First-principles data

We ran r2SCAN+rVV10 on epitaxial Mo strained to the in-plane lattice of Re(0001) (2 monolayers) and found that its work function (WF) is 5.04 eV, its min. distance, first deposited layer to substrate rhenium atoms is 2.78 angstrom, its first-layer Bader charge per atom is 0.22 e, its top-layer spin magnetic moment per atom (Hirshfeld, absolute value) is 0.00 μB and its first moment of the top layer's d-projected DOS relative to E_F is -0.02 eV.

When Ti grown pseudomorphically on the clean TiN(100) surface (2 monolayers) is calculated with r2SCAN+rVV10, the work function (WF) is 4.07 eV, the min. distance, first deposited layer to substrate nitrogen atoms is 2.05 angstrom, the top-layer spin magnetic moment per atom (Hirshfeld, absolute value) is 0.69 μB and the first moment of the top layer's d-projected DOS relative to E_F is 1.11 eV.

We ran rev-vdW-DF2 on an adlayer of SiH3 on Si-terminated HfSi(210) (axes b < c < a) (1.07 nm² cell) (remark: at best metastable in rev-vdW-DF2) and found that its work function at a coverage of 7.5 per nm² is 4.57 eV, its q_Bader per adsorbate (average, 7.5 nm⁻²) is -0.31 e, its work function at a coverage of 9.4 per nm² is 4.68 eV and its q_Bader per adsorbate (average, 9.4 nm⁻²) is -0.27 e.

We ran r²SCAN on a free-standing (100) slab, 0.66 nm thick, of cobalt monosilicide (CoSi) [No. 198] (12 atomic layers, both faces Co/Si-terminated and cut 0.87 Å above the next Co/Si layer, with 5.2 O atoms/nm² adsorbed in an ordered layer on the top face) (remark: this method missed its lab check on elements' work functions; magnetic here, unlike the bulk, perhaps spuriously) and found that its WF (avg. of top and bottom faces) is 4.90 eV.

When a free-standing wire, 0.46 nm across and running along [110], of PtAl intermetallic [No. 198] (8 atoms per repeat, as Al4Pt4) is calculated with RPBE on rescaled r2SCAN geometries (remark: this method missed its lab check on elements' work functions; partly reconstructed from the ideal cut; counted from a Fermi level inside its gap), the WF is 4.42 eV.

When a free-standing (112) slab, 0.23 nm thick, of titanium trialuminide (Al3Ti) [No. 139] (D022 structure, 1 atomic layer) is calculated with r²SCAN (remark: this method missed its lab check on elements' work functions; magnetic here, unlike the bulk, perhaps spuriously), the WF is 4.25 eV.

We ran rev-vdW-DF2 on an adlayer of CH3C on Mo(111) (1.2 nm² cell) (remark: a forced packing, past saturation) and found that its work function at a coverage of 11.6 per nm² is 3.19 eV and its q_Bader per adsorbate (average, 11.6 nm⁻²) is -0.78 e.

When a free-standing wire, 0.43 nm across and running along [100], of rhodium silicide (RhSi) [No. 62] (6 atoms per repeat, as Rh3Si3) is calculated with r²SCAN (remark: this method missed its lab check on elements' work functions; partly reconstructed from the ideal cut), the WF is 3.90 eV.

When an adlayer of NH2 on N-terminated ε-TaN(10-11) (1.12 nm² cell) is calculated with rev-vdW-DF2 (remark: lies above a mixture of thinner and denser layers in rev-vdW-DF2), the work function at a coverage of 5.4 per nm² is 3.18 eV and the q_Bader per adsorbate (average, 5.4 nm⁻²) is -0.55 e.

We ran rev-vdW-DF2 on an atomic Cl adlayer on the Mo/Si-terminated (110) surface of tetragonal MoSi2 (1.25 nm² cell) (remark: at best metastable in rev-vdW-DF2) and found that its work function at a coverage of 12.8 per nm² is 5.70 eV and its q_Bader per adsorbate (average, 12.8 nm⁻²) is -0.56 e.

We ran rev-vdW-DF2 on adsorbed CO on the Al-terminated (001) surface of θ-CuAl2 (1.46 nm² cell) and found that its work function at a coverage of 0.7 per nm² is 4.15 eV and its q_Bader per adsorbate (average, 0.7 nm⁻²) is -2.55 e.

When a free-standing (110) slab, 2.99 nm thick, of cobalt aluminide (CoAl) [No. 221] (15 atomic layers) is calculated with RPBE on rescaled PBEsol geometries (remark: this method missed its lab check on elements' work functions), the WF is 4.73 eV.

When epitaxial Ta strained to the in-plane lattice of Hf(0001) (3 monolayers) is calculated with r2SCAN+rVV10 (remark: the slab's magnetism may be an artefact), the work function (WF) is 4.50 eV, the min. distance, first deposited layer to substrate hafnium atoms is 2.97 angstrom, the top-layer spin magnetic moment per atom (Hirshfeld, absolute value) is 0.66 μB and the first moment of the top layer's d-projected DOS relative to E_F is 1.21 eV.

We ran rev-vdW-DF2 on surface-bound BH on the (111) facet of iridium (1.03 nm² cell) and found that its work function at a coverage of 15.5 per nm² is 5.60 eV, its q_Bader per adsorbate (average, 15.5 nm⁻²) is 0.37 e, its work function at a coverage of 17.4 per nm² is 5.07 eV, its q_Bader per adsorbate (average, 17.4 nm⁻²) is 0.32 e, its work function at a coverage of 21.3 per nm² is 5.07 eV and its q_Bader per adsorbate (average, 21.3 nm⁻²) is 0.21 e.

We ran PBEsol on rescaled r2SCAN geometries on a free-standing (110) slab, 0.75 nm thick, of cobalt disilicide (CoSi2) [No. 225] (4 atomic layers) (remark: this method missed its lab check on elements' work functions) and found that its WF is 5.02 eV.

When atomic C adsorbed on Ni-terminated δ-Ni2Si(100) (axes b < a < c) (1.05 nm² cell) is calculated with rev-vdW-DF2 (remark: the surface itself rearranges; may be far too high, as forms that rebuild the surface were set aside), the work function at a coverage of 7.6 per nm² is 5.07 eV and the q_Bader per adsorbate (average, 7.6 nm⁻²) is -1.29 e.

When initially bare Rh(111), after adsorbing 12.1 H per nm² (0.75 nm² cell) is calculated with r2SCAN+rVV10 (remark: its electronic state is in doubt; r2SCAN+rVV10's magnetism here may be an artefact; this method missed its lab check on level shifts), the work function (WF) is 5.32 eV and the modification-induced work function change, ΔΦ is 0.08 eV.

We ran rev-vdW-DF2 on nitrogen adatom layer on the NiAl(110) surface exposing both aluminum and nickel (0.94 nm² cell) (remark: the surface itself rearranges; at best metastable in rev-vdW-DF2) and found that its work function at a coverage of 12.8 per nm² is 4.88 eV, its q_Bader per adsorbate (average, 12.8 nm⁻²) is -1.81 e and its work function at a coverage of 13.8 per nm² is 4.87 eV.

We ran r2SCAN+rVV10 on epitaxial Pb strained to the in-plane lattice of Zr(0001) (2 monolayers) (remark: the slab's magnetism may be an artefact) and found that its work function (WF) is 3.56 eV, its min. distance, first deposited layer to substrate zirconium atoms is 3.17 angstrom and its top-layer spin magnetic moment per atom (Hirshfeld, absolute value) is 0.00 μB.

When OH-covered Al-terminated RuAl(100) (1.07 nm² cell) is calculated with rev-vdW-DF2 (remark: the surface itself rearranges), the work function at a coverage of 19.5 per nm² is 3.37 eV and the q_Bader per adsorbate (average, 19.5 nm⁻²) is -0.84 e.

When Ir grown pseudomorphically on the clean TaC(100) surface (1 monolayer) is calculated with r2SCAN+rVV10, the work function (WF) is 4.49 eV, the min. distance, first deposited layer to substrate carbon atoms is 1.93 angstrom, the first-layer Bader charge per atom is -0.43 e, the top-layer spin magnetic moment per atom (Hirshfeld, absolute value) is 0.00 μB and the first moment of the top layer's d-projected DOS relative to E_F is -2.00 eV.

We ran r2SCAN+rVV10 on bare Cu(110) following bromine adsorption, 5.6 × 10¹⁴ cm⁻² Br added (0.72 nm² cell) (remark: this method missed its lab check on level shifts) and found that its work function (WF) is 5.68 eV and its modification-induced work function change, ΔΦ is 1.14 eV.

We ran RPBE//r2SCAN+rVV10 on bare Al(110) following fluorine adsorption, 2.2 × 10¹⁴ cm⁻² F added (0.90 nm² cell) (remark: r2SCAN+rVV10 missed its lab check on level shifts) and found that its work function (WF) is 5.01 eV and its modification-induced work function change, ΔΦ is 0.98 eV.

We ran rev-vdW-DF2 on single Pb atom on freestanding 1H-NbS2 monolayer with one S vacancy in the top S layer (where it lands from above, in a periodic sheet of 47 atoms) and found that its φ on the metal-atom side is 5.74 eV.